First-principles data

Compound; Symmetry; Method; Result
FrAtBr; I4/mmm; DFT (r2SCAN); computed least direct gap 2.17 eV
Si₂IBr₄; No. 2; r2SCAN+D4; volume 36.2 Å³ per atom